Rh₂PdZn₃ (P4/mmm) was studied in PBEsol, where its ΔHf equals -0.5 eV/atom.
Hf₂VPt (Fm3̄m) was studied in HSE06 (remark: doubtful: it includes the strain energy of another functional's geometry), where its ΔHf equals -0.6 eV/atom.
Within r2SCAN+D3(BJ), Hf2ZrS2Se4 (P3m1) is found to have a ΔHf of -1.7 eV/atom.
Within MACE-MPA-0+D3(BJ) (machine-learned potential), Al₂B₂PAs₃ (Cm) is found to have a ΔHf of -0.1 eV/atom.
Within SevenNet-0 (machine-learned potential), CuCd₂InS₄ (I4̄2m) is found to have a ΔHf of -0.6 eV/atom.
Within r2SCAN, MgHfIrZn (F-43m) is found to have a ΔHf of -0.5 eV/atom.
Ag₂GeSeTe (P2₁/m) was studied in PBEsol, where its ΔHf equals 0.0 eV/atom.
Within HSE06+D3(BJ), Zr₂SSeTe₂ (P3m1) is found to have a ΔHf of -1.4 eV/atom.
MgZn₅SSe₅ (Pm) was studied in PBEsol, where its ΔHf equals -0.8 eV/atom.
Within PBEsol, CsSrInI₆ (P312) is found to have a ΔHf of -1.3 eV/atom.
Within PBEsol, ZnCd₃Zr₄Bi₄ (I4mm) is found to have a ΔHf of -0.3 eV/atom.
Within PET-OMAD-S (machine-learned potential), In₄Sn₄Bi₃Sb (P4̄3m) is found to have a ΔHf of 0.1 eV/atom.
Within AM05, TaMoSi (Ima2) (remark: doubtful: it includes the strain energy of another functional's geometry) is found to have a ΔHf of -0.5 eV/atom.
Pd6Ag3AuSn2 (Cm) was studied in AM05 (remark: doubtful: it includes the strain energy of another functional's geometry), where its ΔHf equals -0.3 eV/atom.
Cr4PtGaS8 (F-43m) was studied in HSE06, where its ΔHf equals -0.9 eV/atom.
Within PBEsol, BaSr₃Cd₄In₄ (Pm) is found to have a ΔHf of -0.4 eV/atom.